Simulation summary

When an O atom (bonded to 4 In; 2.92 Å from the defect) at an O vacancy holding two H (charge +2; as one H on metal and a hydroxyl; the missing O was bonded to 2 In and 1 Ga; nearest metals Ga at 1.8 Å, In at 2.3 Å, In at 2.4 Å, Ga at 3.2 Å and In at 3.4 Å) in amorphous InGaZnO4 of low density (5.24 g/cm³) is calculated with r2SCAN meta-GGA (remark: not checked against measurements; a learned potential made the glass; without the cell's charged background, about 0.2 eV higher per unit of positive charge; with the core hole its sign may differ), the initial-state O 1s core-level shift (CLS) from the mean O binding energy in the defect-free film is 0.21 eV and the O 1s binding energy shift without final-state effects, relative to the same atom in the absence of the defect is 0.20 eV.